Computed values

Task: estimate the r²SCAN result for S on N's site next to Ti on Al's site in wurtzite AlN (P63mc) (in its lowest form at each charge) (remark: not checked against measurements).
Answer: lowest principal value of the elastic dipole (positive if it expands the crystal) (charge 0) 19.0 eV, middle principal value of the elastic dipole (positive if it expands the crystal) (charge 0) 24.6 eV and highest principal value of the elastic dipole (positive if it expands the crystal) (charge 0) 24.6 eV

Task: estimate the PBEsol result for Cu(Ta) in B1 tantalum carbide (remark: not checked against measurements).
Answer: lowest principal value of the elastic dipole (positive if it expands the crystal) -1.8 eV, middle principal value of the elastic dipole (positive if it expands the crystal) -1.8 eV and highest principal value of the elastic dipole (positive if it expands the crystal) -0.6 eV

Q: What does r²SCAN give for Cr(i)-Au(Si) in silicon (global-minimum configuration found for each charge state)?
A: The lowest principal value of the elastic dipole (positive if it expands the crystal) (charge 0) is 2.0 eV, the middle principal value of the elastic dipole (positive if it expands the crystal) (charge 0) is 2.0 eV and the highest principal value of the elastic dipole (positive if it expands the crystal) (charge 0) is 11.6 eV.

Q: What does r²SCAN give for Va(Si)-Ti(Hf) in hafnon (hafnium silicate) (global-minimum configuration found for each charge state) (remark: the supercell may bias an open shell's anisotropy; not checked against measurements)?
A: The lowest principal value of the elastic dipole (positive if it expands the crystal) (charge -3, Fermi level at the valence band top) is 6.6 eV, the middle principal value of the elastic dipole (positive if it expands the crystal) (charge -3, Fermi level at the valence band top) is 7.1 eV and the highest principal value of the elastic dipole (positive if it expands the crystal) (charge -3, Fermi level at the valence band top) is 17.3 eV.

Task: estimate the HSE06 result for F(O)-Al(Zr) in ordered Hf0.5Zr0.5O2 (Pc) (ordered phase of the alloy, minimum-energy defect configuration at each q) (remark: the supercell may bias an open shell's anisotropy; not checked against measurements).
Answer: lowest principal value of the elastic dipole (positive if it expands the crystal) (charge -1, Fermi level at the valence band top) -4.8 eV, middle principal value of the elastic dipole (positive if it expands the crystal) (charge -1, Fermi level at the valence band top) 0.5 eV and highest principal value of the elastic dipole (positive if it expands the crystal) (charge -1, Fermi level at the valence band top) 5.0 eV

Q: What does HSE06 give for Nb(Zr)-N(O) in monoclinic zirconia (P2_1/c) (global-minimum configuration found for each charge state) (remark: the pair may not be bound; the supercell may bias an open shell's anisotropy; not checked against measurements)?
A: The lowest principal value of the elastic dipole (positive if it expands the crystal) (charge -2, Fermi level at the valence band top) is -1.0 eV, the middle principal value of the elastic dipole (positive if it expands the crystal) (charge -2, Fermi level at the valence band top) is 2.2 eV and the highest principal value of the elastic dipole (positive if it expands the crystal) (charge -2, Fermi level at the valence band top) is 10.1 eV.

Q: What does DD-r2SCAN give for F on O's site next to Sr on La's site in hexagonal La2O3 (P-3m1) (in its lowest form at each charge) (remark: the pair may not be bound; not checked against measurements)?
A: The lowest principal value of the elastic dipole (positive if it expands the crystal) (charge -2, Fermi level at the valence band top) is 2.2 eV, the middle principal value of the elastic dipole (positive if it expands the crystal) (charge -2, Fermi level at the valence band top) is 8.5 eV and the highest principal value of the elastic dipole (positive if it expands the crystal) (charge -2, Fermi level at the valence band top) is 9.3 eV.

Task: estimate the HSE06 result for Zn on Ga's site next to Zn on Ga's site in wurtzite GaN (P63mc) (in its lowest form at each charge) (remark: not checked against measurements).
Answer: lowest principal value of the elastic dipole (positive if it expands the crystal) (charge -1, Fermi level at the valence band top) -0.3 eV, middle principal value of the elastic dipole (positive if it expands the crystal) (charge -1, Fermi level at the valence band top) 5.9 eV and highest principal value of the elastic dipole (positive if it expands the crystal) (charge -1, Fermi level at the valence band top) 8.5 eV

Task: estimate the DD-r2SCAN result for H(i)-Mg(Al) in rhombohedral lanthanum aluminate (global-minimum configuration found for each charge state) (remark: rough, as the host's stress is far from linear; not checked against measurements).
Answer: lowest principal value of the elastic dipole (positive if it expands the crystal) (charge -2, Fermi level at the valence band top) 8.2 eV, middle principal value of the elastic dipole (positive if it expands the crystal) (charge -2, Fermi level at the valence band top) 20.5 eV and highest principal value of the elastic dipole (positive if it expands the crystal) (charge -2, Fermi level at the valence band top) 30.1 eV

Q: What does DD-r2SCAN give for C(Si)-Al(Si) in 4H-silicon carbide (P6_3mc) (global-minimum configuration found for each charge state) (remark: not checked against measurements)?
A: The lowest principal value of the elastic dipole (positive if it expands the crystal) (charge 0) is -12.3 eV, the middle principal value of the elastic dipole (positive if it expands the crystal) (charge 0) is -8.1 eV and the highest principal value of the elastic dipole (positive if it expands the crystal) (charge 0) is -6.2 eV.

Task: estimate the HSE06 result for interstitial Au in MgO (Fm-3m) (in the lowest form on its migration path) (remark: a rival form or path lies close; not checked against measurements).
Answer: lowest principal value of the elastic dipole (positive if it expands the crystal) (charge -1, Fermi level at the valence band top) 35.5 eV, middle principal value of the elastic dipole (positive if it expands the crystal) (charge -1, Fermi level at the valence band top) 51.1 eV and highest principal value of the elastic dipole (positive if it expands the crystal) (charge -1, Fermi level at the valence band top) 55.6 eV

Task: estimate the HSE06 result for Mg(Si)-B(Si) in alpha-quartz silica (P3_221) (global-minimum configuration found for each charge state) (remark: not checked against measurements).
Answer: lowest principal value of the elastic dipole (positive if it expands the crystal) (charge -1, Fermi level at the valence band top) -4.9 eV, middle principal value of the elastic dipole (positive if it expands the crystal) (charge -1, Fermi level at the valence band top) 5.4 eV and highest principal value of the elastic dipole (positive if it expands the crystal) (charge -1, Fermi level at the valence band top) 10.1 eV

Q: What does HSE06 give for C on Al's site next to C on O's site in α-Al2O3 (R-3c) (in its lowest form at each charge) (remark: not checked against measurements)?
A: The lowest principal value of the elastic dipole (positive if it expands the crystal) (charge -1, Fermi level at the valence band top) is 3.2 eV, the middle principal value of the elastic dipole (positive if it expands the crystal) (charge -1, Fermi level at the valence band top) is 4.7 eV and the highest principal value of the elastic dipole (positive if it expands the crystal) (charge -1, Fermi level at the valence band top) is 8.1 eV.

Q: What does HSE06 give for Hf on Si's site next to P on Si's site in beta-Si3N4 (P63/m) (in its lowest form at each charge) (remark: not checked against measurements)?
A: The lowest principal value of the elastic dipole (positive if it expands the crystal) (charge -3, Fermi level at the valence band top) is 9.7 eV, the middle principal value of the elastic dipole (positive if it expands the crystal) (charge -3, Fermi level at the valence band top) is 24.9 eV and the highest principal value of the elastic dipole (positive if it expands the crystal) (charge -3, Fermi level at the valence band top) is 35.4 eV.

Q: What does DD-r2SCAN give for H(i)-Se(As) in gallium arsenide (global-minimum configuration found for each charge state)?
A: The lowest principal value of the elastic dipole (positive if it expands the crystal) (charge 0) is 2.8 eV, the middle principal value of the elastic dipole (positive if it expands the crystal) (charge 0) is 2.8 eV and the highest principal value of the elastic dipole (positive if it expands the crystal) (charge 0) is 4.9 eV.

Q: What does r²SCAN give for Ta(Hf)-Sn(Hf) in monoclinic hafnium oxide (global-minimum configuration found for each charge state) (remark: not checked against measurements)?
A: The lowest principal value of the elastic dipole (positive if it expands the crystal) (charge +1, Fermi level at the valence band top) is -7.6 eV, the middle principal value of the elastic dipole (positive if it expands the crystal) (charge +1, Fermi level at the valence band top) is -4.8 eV and the highest principal value of the elastic dipole (positive if it expands the crystal) (charge +1, Fermi level at the valence band top) is 0.5 eV.